We ran DFT-LDA on 3C-SiC (space group No. 216) ([110]–[001] shear strain: +2.25%) and found that its calculated Eg is 1.18 eV. In the lab, unstrained SiC (β, sphalerite, F-43m) shows a band gap of 2.3 eV (298 K). We ran DFT-LDA on Sn2ZrSe6 (space group No. 148) and found that its calculated Eg is 0.00 eV.